Computed values

Q: What does PBEsol on HSE06 geometries give for a Zr-for-Al substitution (Zr_Al) in α-aluminum(III) oxide in R-3c (charge -1, spin 1, about C3 symmetry, nucleus: Al with 6 O at 1.81 to 1.99 Å, 3.63 Å from the atom with the most spin, mean of 3 alike)?
A: The quadrupole coupling eQVzz/h of ²⁷Al is -4.16 MHz and the net spin on the atom (in its Voronoi cell) is 0.005 electrons.

Task: estimate the PBEsol on HSE06 geometries result for the C-vacancy pair (C_N–V_N) in wurtzite aluminium nitride in P63mc (charge +3, spin 1/2, about Cs symmetry, nucleus: Al with 3 N at 1.88 to 1.89 Å and 1 C at 1.93 Å, 1.93 Å from the atom with the most spin).
Answer: quadrupole coupling eQVzz/h of ²⁷Al -3.89 MHz and net spin on the atom (in its Voronoi cell) 0.005 electrons